Computed values

Crystal; System; Method; Vacuum level offset between the modified and unmodified surfaces (modified minus unmodified), referenced to the bulk-like region of the slab [eV]
HBr-adsorbed GaN(10-10) (surface density 2.0 HBr nm⁻², no preadsorbed species); 0.99 nm² cell; r2SCAN+rVV10; 0.75